Computed values

With PBE+D3(BJ), we obtain for a neutral missing Na atom in NaSbSeTe (Pmn2_1) (32-atom supercell, referenced to the pure elements) a formation enthalpy of 2.9 eV.
Calculations on the (11-20) surface of Ga5PAs4 (R3m) (4.0 Å film) with HSE06+D3(BJ) yield a theoretical VBM–CBM gap of 2.3 eV. Measurements on bulk GaP0.2As0.8 (alloy, F-43m) find a band gap of 1.65 eV (300 K, direct, electroreflectance).